Computed values

HSE run on SrLiCs2Br5 (space group Cmc21) finished: calculated least direct gap = 5.50 eV, calculated band gap with spin-orbit coupling = 5.35 eV, calculated least direct gap with spin-orbit coupling = 5.35 eV
HSE run on OsIBr3 (space group Cc) finished: calculated least direct gap = 0.99 eV
r²SCAN+rVV10 run on Sc2CBr2 (space group R-3m) finished: calculated least direct gap = 1.42 eV
HSE run on CoNa2Se2 (space group Ibam) finished: calculated least direct gap = 3.23 eV
HSE run on NpTl3F7 (space group Cm) finished: calculated least direct gap = 4.08 eV
HSE run on WCaSrBaO6 (space group P222) finished: calculated least direct gap = 4.35 eV, calculated band gap with spin-orbit coupling = 4.33 eV, calculated least direct gap with spin-orbit coupling = 4.33 eV
HSE run on C17H18N2O (space group P-1) finished: calculated least direct gap = 3.56 eV, calculated band gap with spin-orbit coupling = 3.56 eV
HSE run on Ba3Bi2P4O16 (space group C2/c) finished: calculated least direct gap = 5.54 eV, calculated band gap with spin-orbit coupling = 4.75 eV, calculated least direct gap with spin-orbit coupling = 4.75 eV